Computed values

Pd2PtAu7Ag in Cm, no. 8 by DFT-LDA (remark: doubtful: it includes the strain energy of another functional's geometry) -> energy of mixing from Pd2Au8Ag and Pd2Pt8Ag in the C2/m structure 12.87 meV/atom